Simulation summary

1. NdTbO3 (P3m1): r2SCAN, Reuss's bound at 300 K B_R (300 K, r2SCAN) 131.7 GPa
2. NbAsP (C2/m): r2SCAN meta-GGA computed band gap 0.00 eV